Simulation summary

Calculations on Eu-151 Mossbauer data on C14H11EuN2O11 [P-1, no. 2] with r2SCAN+rVV10 yield an isomer shift against EuF3 (Eu) of 1.0 mm/s.
Calculations on Eu-151 Mossbauer data on EuOI [P4/nmm, no. 129] with r2SCAN+rVV10 yield an isomer shift against EuF3 (Eu) of 0.1 mm/s.